DFT results

amorphous WO3 with 4.1 OH/nm² (model of the native oxide on W), reaction HfCp(OMe)3 → Hf(C5H5)(OMe)2* + OMe* (HfCp(OMe)3 = (cyclopentadienyl)trimethoxohafnium), simulation cell cross-section 1.46 nm²
functional: r²SCAN+rVV10
remark: one patch of a glass that a learned potential made; other bonds change too
d_TS(Hf–O) of the bond formed in the reaction: 2.19 Å
d_TS(O–W) of the bond formed in the reaction: 1.92 Å
Hf–O separation at the saddle point for the bond that breaks: 2.74 Å
TS imaginary frequency (lower bound): 48 cm^-1

the reaction SiCl3OC(CH3)(CHC(CH3)(O))* → SiCl2OC(CH3)(CHC(CH3)(O))* + Cl* on Si-terminated PtSi(011) (axes b < a < c)
functional: harmonic transition-state theory on optB88-vdW//rev-vdW-DF2
remark: the same calculation in rev-vdW-DF2 missed its lab check on barriers; a lower, chelated state may have been missed
log10 of the forward rate constant in s⁻¹ at 200 °C: 3.0
log10 of the forward rate constant in s⁻¹ at 300 °C: 4.7
log10 of the forward rate constant in s⁻¹ at 400 °C: 5.8

perovskite SrTiO3 with 1 Zr for Ti in 4 formula units, (001) film clamped to the lattice of SrMoO3, space group P1
functional: HSE06 on r²SCAN+rVV10 geometries
remark: not checked against measurements; for one orientation of the dopants
calculated E_gap: 3.90 eV

Ti atom inserted into amorphous Cu50Ta50, largest interstitial voids as initial sites, relaxed, arithmetic mean over sites
functional: RPBE on r²SCAN geometries
remark: the same calculation in r2SCAN missed its lab check; a learned potential made the glass; some hops end in hardly any well; single hops understate the barrier to diffusion
min E_m (single hop): 1.23 eV

CsCl-type RuSi (Pm-3m)
functional: RPBE
remark: not checked against measurements
ρ₀λ product (constant mean free path approximation): 16.9 ×10⁻¹⁶ Ω m²

β-PbF2(111), reaction Pb* + 2 F* + CH3OH(g) → Pb vacancy + PbF(OCH3)(g) + HF(g) at a top Pb atom (originally bonded to 7 F), 1.35 nm² cell
functional: RPBE//r²SCAN+rVV10
remark: r2SCAN+rVV10 missed its lab check on which materials etch; the vacancy's form may be peculiar to r2SCAN+rVV10
total reaction energy per atom removed: 3.42 eV

m-hafnium oxide, Sn_{Hf}, total magnetization (μB): 1 for q = +1, 0 for q = 0
functional: HSE06 hybrid DFT
remark: such values missed their lab check
effective vibrational quantum ħΩ at charge +1 along the generalized coordinate Q between charge states +1 and 0: 25 meV
lattice relaxation energy in charge state 0, starting from the relaxed structure of charge state +1: 1.21 eV
Huang–Rhys S of the final charge state 0 after a vertical transition at the geometry of charge state +1: 35
effective vibrational quantum ħΩ at charge 0 along the generalized coordinate Q between charge states +1 and 0: 29 meV
PL band width W(0 K) for electron capture by the +1 state: 0.54 eV

gas-phase dissociative ionization e⁻ + Mo(NtBu) → Mo + NtBu⁺ (rearranged) + 2 e⁻
functional: PBE0-D3(BJ)//ωB97X-D3(BJ)
remark: not checked against measurements; a ground state's spin is unsure
thermodynamic threshold (T = 0 K): 8.89 eV

single gas-phase pair of neutral Ca and Ru atoms, lowest-energy state found, with respect to the isolated atoms
functional: scalar-relativistic LDA
remark: not checked against measurements
energy relative to the separated atoms at R = 0.6 Å: 875.7 eV
energy relative to the separated atoms at R = 0.7 Å: 516.7 eV
energy relative to the separated atoms at R = 0.8 Å: 298.0 eV
energy relative to the separated atoms at R = 0.9 Å: 174.1 eV
energy relative to the separated atoms at R = 1 Å: 103.8 eV
energy relative to the separated atoms at R = 1.1 Å: 62.38 eV

single gas-phase pair of neutral Cl and W atoms, spin treatment: unrestricted, state: lowest found
functional: scalar-relativistic r²SCAN
expectation value of the total spin-squared operator S² at r = 0.3 Å: 3.76
expectation value of the total spin-squared operator S² at r = 0.35 Å: 3.76
expectation value of the total spin-squared operator S² at r = 0.4 Å: 0.77
expectation value of the total spin-squared operator S² at r = 0.45 Å: 0.76
expectation value of the total spin-squared operator S² at r = 0.5 Å: 0.76
expectation value of the total spin-squared operator S² at r = 0.6 Å: 3.75

α-cristobalite SiO2(101) slab with single (Q3) silanols at a coverage of 4.9 nm⁻², C atom (in C3H8ClOSi; bonded to 2 H and 2 C) of the adsorbed product of the step O-Si(nPr)Cl2* + H2O → O-Si(nPr)Cl(OH)* + HCl (earlier: Si(nPr)Cl3 binds at O-H and loses Cl as HCl), surface coverage 0.61 nm⁻²
functional: r²SCAN ΔSCF on r²SCAN+rVV10 geometries
remark: not checked against measurements; the product may have lower forms
core-level C 1s binding-energy shift (relative to C bonded to 2 H and 2 C in gaseous Si(nPr)Cl3): -0.72 eV
initial-state part of the C 1s shift (relative to C bonded to 2 H and 2 C in gaseous Si(nPr)Cl3): -0.14 eV
final-state (screening) part of the C 1s shift (relative to C bonded to 2 H and 2 C in gaseous Si(nPr)Cl3): -0.58 eV

amorphous InGaZnO_x (In/Ga/Zn molar ratio 1/3/6), metal with the most spin at an O vacancy (charge +1)
functional: r2SCAN meta-GGA
remark: not checked against measurements; a learned potential made the glass; the isotropic part lacks core polarization; such forms are almost never the stable ones; some sites may ionize in a larger cell
isotropic ⁶⁷Zn hyperfine coupling (mean over 10 sites where that is Zn): 315 MHz
isotropic ⁶⁷Zn hyperfine coupling (lowest of 10 sites where that is Zn): 168 MHz
isotropic ⁶⁷Zn hyperfine coupling (highest of 10 sites where that is Zn): 497 MHz
scatter (1σ) of the isotropic ⁶⁷Zn hyperfine coupling (over 10 sites where that is Zn): 112 MHz

interstitial H near the SiO2/Si0.75Ge0.25(001) interface, with Si0.75Ge0.25 strained to match Si, distance from interface 1 8.3 Å into Si0.75Ge0.25, charge +1 structure bonded to 1 Ge + 1 Si, charge -1 structure bonded to 1 Si
functional: HSE06 hybrid DFT
remark: one site in one model; a metastable level; this method missed its lab check
(+1/0) charge transition level above the VBM of Si0.75Ge0.25: 0.66 eV
CTL (+1/0) depth below the Si0.75Ge0.25 CBM: 0.25 eV
(+1/0) charge transition level above the a-SiO2 VBM: 4.38 eV
E_C − E_t (+1/0, a-SiO2): 3.10 eV
(0/-1) charge transition level above the VBM of Si0.75Ge0.25: 0.25 eV
CTL (0/-1) depth below the Si0.75Ge0.25 CBM: 0.66 eV

reaction TaCp(CO)2* → Ta(CO)2* + (Cp)* on Si-terminated TaSi2(10-12)
functional: harmonic transition-state theory on rev-vdW-DF2
remark: this method missed its lab check on barriers; the surface itself rearranges; DFT didn't follow the whole path
log10 of the forward rate constant in s⁻¹ at 200 °C: -11.5
log10 of the forward rate constant in s⁻¹ at 300 °C: -7.3
log10 of the forward rate constant in s⁻¹ at 400 °C: -4.4
300 °C reverse rate constant per site at unit coverages, log10(k/s⁻¹): 0.7

InGaZnO4 in a low-density amorphous state at 5.53 g/cm³, 14 O atoms (those within 4 Å of the defect) at an O vacancy holding one H (charge -1; as H on metal; the missing O was bonded to 2 In and 1 Zn; nearest metals In at 2.0 Å, In at 2.1 Å, Zn at 2.7 Å, Zn at 3.5 Å and In at 3.6 Å)
functional: r2SCAN meta-GGA
remark: not checked against measurements; a learned potential made the glass; it may ionize in a larger cell; metals trap two of the electrons, and in HSE06 such forms are almost never as stable as charge +1; without the cell's charged background, about 0.2 eV higher per unit of positive charge
initial-state contribution to the mean oxygen 1s binding-energy shift from the same atoms in the absence of the defect: 0.04 eV

the aqueous oxidation of the Si-Sn bond of SiH2(OH)-SnH3 (a cluster model of SiGeSn) by peracetic acid, 3 further explicit waters, etchant at 1 mol/L, multistep oxidation
functional: ωB97M-V/SMD//B3LYP-D4
remark: this method missed its lab check
electronic energy of the reactant complex relative to the isolated reactants: -39.9 kJ/mol
electronic energy of TS1 (Si–O bond formation and 2 H transfers) relative to the separated reactants: 10.7 kJ/mol
ΔE_el(separated reactants → intermediate adduct): 5.4 kJ/mol
electronic energy of the second transition state relative to the separated reactants (Sn-O forms, Si-Sn breaks, O-O breaks and H transfer): 19.6 kJ/mol
E_el(product complex) − E_el(separated reactants): -510.1 kJ/mol

cyclo[C(CHCH3)CHCHCHCH](ads) on Mo(110)
functional: rev-vdW-DF2
ΔE_ZPE upon adsorption: -0.08 eV
q_Bader(ads): -1.11 e
work-function difference between the surface with and without the adsorbate, one adsorbate per 1.12 nm²: -0.85 eV
ω_max of the adsorbate (harmonic): 3103 cm^-1

O vacancy in the vicinity of the a-InGaZn4O7/a-HfO2 interface, d = 1.0 Å from interface 1 into a-HfO2, first shell 2 Hf / 1 Zn
functional: HSE06 hybrid DFT
remark: one site in one model; the defect moves or rebonds away from this site
net spin polarization N↑ − N↓ in charge state +2: 0.00 Bohr magnetons
shortest Zn-Hf distance across the vacancy in charge state +2: 3.31 Å

a C dangling bond (backed by three C, a C on a Si site of the top layer) near the interface of SiO2 on the polar faces of 4H-SiC (model 4), 0.9 Å into the 4H-SiC from interface 1, the Si face, (0001), of 4H-SiC against SiO2, total charge 0, reaction: C-H + H2O → C-OH + H2
functional: r2SCAN meta-GGA
remark: one path at one site in one model; the products have a lower arrangement; only H's modes are counted; not checked against measurements
zero-point energy contribution to the forward reaction barrier for hydrogen (¹H): -0.185 eV
ZPE correction to the forward barrier (D): -0.131 eV
zero-point contribution to the barrier of the back reaction with hydrogen: -0.032 eV
ΔE_ZPE,rev (D): -0.023 eV
ZPE correction to the reaction energy (H): -0.153 eV
zero-point energy contribution to ΔE of reaction, with deuterium: -0.108 eV

gas-phase ligand exchange between TiCl4 and SiH2I2 to form TiCl3I and SiH2ClI
functional: transition-state theory with Eckart tunneling on PW6B95-D3(BJ)//ωB97X-D3(BJ)
remark: not checked against measurements
base-10 logarithm of the limiting high-pressure rate constant k_∞ in cm³ molecule⁻¹ s⁻¹ at 100 °C: -27.5
base-10 logarithm of the limiting high-pressure rate constant k_∞ in cm³ molecule⁻¹ s⁻¹ at 200 °C: -24.9
base-10 logarithm of the limiting high-pressure rate constant k_∞ in cm³ molecule⁻¹ s⁻¹ at 300 °C: -23.1
base-10 logarithm of the limiting high-pressure rate constant k_∞ in cm³ molecule⁻¹ s⁻¹ at 400 °C: -21.8

non-crystalline Ta2O5 with 4.7 surface OH groups per square nanometer, MoO2Cl2 adsorbed on a full inhibitor layer of butanethiol (bound by BuSH + OH* → C4H9S* + H2O; 3.1 per nm²), less one molecule per cell,, simulation cell cross-section 1.27 nm²
functional: transition-state theory on rev-vdW-DF2//r²SCAN+rVV10
remark: not checked against measurements; one patch of a glass that a learned potential made; the slab has a lower form; with estimated vibrations
molecular desorption activation energy from the local Arrhenius slope at 400 °C: 0.72 eV
log10 of the molecular desorption rate constant in s⁻¹ at 250 °C: 10.6
log10 of the molecular desorption rate constant in s⁻¹ at 400 °C: 12.1
log10 of the molecular desorption rate constant in s⁻¹ at 550 °C: 13.1

clean Si(001)-2×1, calculated in a cell of four dimers, neutral C atom on Si's site, slab area 1.18 nm² per cell
functional: r²SCAN+rVV10
remark: its k-points omit Γ, so the gap may be too wide
calculated gap of the thin slab with its surface states (with C in the third atomic layer (between the dimer rows)): 0.33 eV
calculated gap of the thin slab with its surface states (with C in the third atomic layer (under a dimer row)): 0.45 eV

HF attack on Si(OH)F2-OH in water with cleavage of the Si-O bond, plus 3 explicit H2O, etchant conc. 1 M, proceeding associatively
functional: ωB97M-V/SMD//B3LYP-D4
remark: this method missed its lab check
Gibbs free energy of the reactant complex relative to the separated reactants at 25 °C: 16.9 kJ/mol
relative Gibbs energy of TS1 (Si-F bond forming and H transfer, 25 °C, separated reactants taken as zero): 31.8 kJ/mol
relative free energy ΔG of the adduct IM1 at 25 °C (separated reactants taken as zero): 10.3 kJ/mol
free energy of the hydrogen-transfer transition state TS2 with respect to the isolated reactants at 25 °C: 11.7 kJ/mol
relative Gibbs energy of the adduct INT2 (25 °C, separated reactants as zero): 9.5 kJ/mol
Gibbs free energy of the product complex relative to the separated reactants at 25 °C: 7.7 kJ/mol

formation of [In(OH)4]⁻ from [In(OH)3(H2O)3] in aqueous solution with release of 2 H2O and one H⁺
functional: LC-ωPBE-D3(BJ)/SMD//B3LYP-D4 with no outer waters and a literature proton hydration energy
remark: the same calculation in ωB97M-V/SMD missed its lab check; the method's mean absolute error on like measurements is 4.1 log units
pK_a at 25 °C: 6.7

monoclinic zirconia, (Si_{Zr}–Ti_{Zr}) defect complex, charge 0, C1 symmetry, local vibrational mode: the 2nd highest of 3, mainly a stretch of O-Si
functional: PBEsol at r²SCAN's lattice
remark: its lab check passed, but had no case like this; the structure may be metastable in r2SCAN
vibrational frequency in the harmonic approximation: 847 cm^-1

reaction CCHC* → CHC* + C* on Si-terminated HfSi(210) (axes b < c < a)
functional: harmonic transition-state theory on optB88-vdW//rev-vdW-DF2
remark: the same calculation in rev-vdW-DF2 missed its lab check on barriers; the surface itself rearranges
300 °C reverse rate constant per site at unit coverages, log10(k/s⁻¹): 5.0

aqueous cleavage of the B-N bond of B(NH2)(OH)-NHB(NH2)2 (a cluster model of boron nitride) by OH⁻, plus 3 explicit H2O, etchant conc. 1 M, proceeding associatively
functional: ωB97M-V/SMD//B3LYP-D4
remark: this method missed its lab check
Gibbs energy of activation at 25 °C taken as the largest increase from the reactants or any preceding minimum: 82.4 kJ/mol
log10 of the Eyring rate constant per bond (s⁻¹) at 25 °C and 1 M etchant: -1.6
log k_2 (Eyring, per bond, k_2 in M⁻¹ s⁻¹, 25 °C, infinite dilution): -1.6

single gas-phase pair of neutral N and Co atoms, lowest state found, impact parameter b = 0, vs. E_cm
functional: scalar-relativistic MP2
remark: not checked against measurements; far from CCSD(T), as second order isn't enough
r_min at 1 eV: 1.159 Å
r_min at 3 eV: 1.125 Å
r_min at 10 eV: 1.037 Å

zinc-blende AlAs (F-43m), Cu on Al's site
functional: HSE06 hybrid DFT
remark: this method missed its lab check on levels
0–0 transition energy for electron capture starting from charge state -1: 0.94 eV
relaxation energy E_rel (electron capture, initial charge -1): 0.16 eV
average phonon energy for electron capture in charge state -1: 39 meV
lower bound on the Huang–Rhys factor S for electron capture in charge state -1: 4.0
classical barrier for nonradiative electron capture in the -1 charge state: 0.98 eV
luminescence band maximum for radiative capture of an electron by the defect with charge -1: 0.79 eV

180-degree domain wall lying in (110) in ferroelectric Pca21 Hf0.5Zr0.5O2, with the tetragonal pattern kept and the polar layers shifted by half a cell, cations ordered in planes that alternate along c
functional: r²SCAN+rVV10
mean Zr bond length inside a domain: 2.160 Å
mean Hf bond length inside a domain: 2.144 Å
mean bond length of Zr at the wall: 2.188 Å
mean bond length of Hf at the wall: 2.198 Å
Hf mean bond length (moving domain wall, transition state): 2.164 Å
Zr mean bond length (moving domain wall, transition state): 2.177 Å

α-Al2O3 (R-3c), C on Al's site next to interstitial O, charge 0, spin 1/2, about C1 symmetry, nucleus: O with 1 C at 1.32 Å and 2 Al at 1.93 to 1.98 Å, 3.45 Å from the atom with the most spin
functional: DD-PBE0 on HSE06 geometries
remark: this charge is never the stable one
¹⁷O Fermi contact term: -6.29 MHz
¹⁷O dipolar hyperfine coupling T (A∥ = a_iso + 2T): -5.84 MHz
net unpaired spin inside the atomic Voronoi polyhedron: 0.028 electrons

InP(100)-(2×2), ending in P dimers with one H each, etch step *PH + HBr(g) → Br (on 2 In) + *PH-H (HBr splitting its H-Br bond), 1.39 nm^2 surface supercell
functional: transition-state theory on HSE06-D3(BJ)//r²SCAN+rVV10
remark: not checked against measurements
base-10 logarithm of the forward rate per unoccupied site in s⁻¹, from the gas at 1 Torr, 25 °C: 1.4
base-10 logarithm of the forward rate per unoccupied site in s⁻¹, from the gas at 1 Torr, 250 °C: 2.0
base-10 logarithm of the forward rate per unoccupied site in s⁻¹, from the gas at 1 Torr, 600 °C: 2.5
log10 k_ads→TS (s⁻¹) at 25 °C, adsorbed state as reactant: 2.4
log10 k_ads→TS (s⁻¹) at 250 °C, adsorbed state as reactant: 6.8
log10 k_ads→TS (s⁻¹) at 600 °C, adsorbed state as reactant: 9.2